W₂Ta₃Sb [Pmm2]
functional: r2SCAN+rVV10
shear elastic modulus: 103 GPa
elastic modulus (E): 269 GPa

4H-Si
functional: r2SCAN, quasi-harmonic to first order
direction-averaged linear expansion coefficient α_L(300 K) computed with the r2SCAN functional: 2.8 ppm/K
r2SCAN average linear TEC in the range 300–1000 K: 3.9 ppm/K
average Grüneisen parameter at 300 K (r2SCAN): 0.50
r2SCAN thermal pressure coefficient at 300 K: 0.81 MPa/K
linear thermal expansion coefficient along the a axis at 300 K (r2SCAN): 2.8 ppm/K
linear thermal expansion coefficient along the b axis at 300 K (r2SCAN): 2.8 ppm/K
experiment: Si (Fd-3m): linear thermal expansion coefficient = 2.6 10⁻⁶/K (substrate), Grüneisen parameter = 0.44 (298 K, heat capacity taken from Debye model, expansion and bulk modulus), linear thermal expansion coefficient = 2.7 10⁻⁶/K (293 to 473 K)

SnS₂ [R3̄m]
functional: r2SCAN
λ (r2SCAN, electron doping of 0.05 e/atom): 0.47
Allen-Dynes logarithmic average frequency ω_ln for n-type doping of 0.05 carriers per atom, calculated with r2SCAN: 21.6 meV
superconducting critical temperature T_c at an electron doping of 0.05 per atom (anisotropic theory, r2SCAN): 2.1 K
r2SCAN superconducting T_c for n-type doping of 0.05 electrons/atom: 2.1 K

In2Ga2SnTe4 [C2]
functional: HSE06
calculated band gap: 1.35 eV

WTa₆ [Cmmm]
functional: r2SCAN
V/N: 18.3 Å3/atom

PbFCl-type CaBrF [P4/nmm]
functional: the Bethe-Salpeter equation (on r2SCAN's bands)
Bethe-Salpeter binding energy E_b of the first singlet exciton: 0.778 eV
energy of the first bright exciton relative to the lowest singlet exciton: 121 meV
energy spacing from the lowest singlet exciton (S_1) to the first nondark one: 121 meV
total oscillator strength f_tot of the first bright exciton: 7.66 per nm³
lowest bright exciton oscillator strength for optimally polarised light: 11.5 per nm³
singlet–triplet energy gap ΔE_ST: 81.0 meV

CdSbAs [Pna2₁], temperature: 300
functional: Boltzmann equation in PET-MAD, on a structure that the potential relaxed and DFT didn't
wave-like tunneling fraction of κ_L at 300 K from the Boltzmann transport equation with a machine learning potential: 2.46 %
four-phonon scattering rate normalized to the total rate for heat-carrying phonons at 300 K (BTE with MLP force constants): 12.9 %
phonon mean free path at 50% cumulative lattice thermal conductivity at 300 K (BTE, machine-learning potential): 116.2 nm
lattice thermal conductivity κ_a at 300 K (Boltzmann transport, ML potential): 2.44 W/(m·K)
κ_ph,b (300 K, MLIP + BTE): 2.39 W/(m·K)
lattice thermal conductivity along the c axis at 300 K (BTE, MLIP): 2.79 W/(m·K)

SnCoHf [P6̄2m]
functional: r2SCAN+DMFT at 600 K with a fixed double counting
remark: with mostly assumed scattering
paramagnetic DMFT electronic thermal conductivity at 600 K: 10.4 W/(m·K)

Sn₂Ir [Fm3̄m]
functional: r2SCAN, from the optical spectrum
Drude plasma energy ħω_p: 6.00 eV

BaLaScTiO6 [R3]
functional: MPB, on r2SCAN with the gap of HSE06
shortest wavelength with anomalous dispersion in a waveguide: 603 nm

W₂Ta₃B (111) [Cmcm]
functional: r2SCAN
surface energy per unit area: 3.11 J/m2

orthorhombic InLaO₃ [Pnma], wavelength: 213, thickness: 1200, diameter: 40, bias: 3, gap: HSE06, bands: semilocal
functional: HSE06, with r2SCAN's spin-orbit correction
calculated bandgap of the photodiode absorber: 4.34 eV

BiLa₂O₂ [Cmcm]
functional: r2SCAN
remark: only rough, in a semimetal
second-highest principal plasma energy divided by the highest: 0.94

Nb₂ZrC₃ (110) [I4/mmm]
functional: r2SCAN
work function φ: 3.39 eV

Ni₂O₃ [P2/m]
functional: r2SCAN+U
net magnetization: 0.00 μ_B/atom

TiSeS [R3m]
functional: r2SCAN+rVV10
V/N: 20.7 Å3/atom

SrZn2OTe2 [R3m]
functional: r2SCAN
ΔE_f: -1.39 eV per atom

Y₃C₂ [P3̄m1]
functional: linear response in r2SCAN
electron-phonon mass enhancement parameter λ: 0.17

TaGaSr₂O₆ [I4/m]
functional: r2SCAN with the gap of HSE06, with independent particles
k_film(193 nm): 0.61
refractive index n of the film at 193 nm: 3.04

GaAsO₄ [Cmmm]
functional: r2SCAN, quasi-harmonic to first order
direction-averaged linear expansion coefficient α_L(300 K) computed with the r2SCAN functional: 8.0 ppm/K
r2SCAN average linear TEC in the range 300–1000 K: 9.7 ppm/K
average Grüneisen parameter at 300 K (r2SCAN): 1.54
r2SCAN thermal pressure coefficient at 300 K: 4.60 MPa/K

ZnNi₃N [Cmcm]
functional: r2SCAN
net magnetization: 0.00 μ_B/atom

BeS [P6₃mc]
functional: Boltzmann equation in r2SCAN
wave-like tunneling fraction of the lattice thermal conductivity at 300 K from the Boltzmann transport equation with r2SCAN: 0.16 %
ratio of maximum to minimum directional lattice thermal conductivity at 300 K from the Boltzmann transport equation with the r2SCAN functional: 1.25
lowest principal lattice thermal conductivity at 300 K from the phonon Boltzmann equation with r2SCAN force constants: 93.69 W/(m·K)
mean relative phonon linewidth at 300 K (BTE, r2SCAN): 0.32 %
average lattice thermal conductivity at 300 K (r2SCAN): 109.2 W/(m·K)

SnHgSr₂ [Fm3̄m]
functional: r2SCAN
V/N: 32.7 Å3/atom

NbBiNa₂O₆ (101) [P2₁/c]
functional: r2SCAN
ionisation energy: 4.73 eV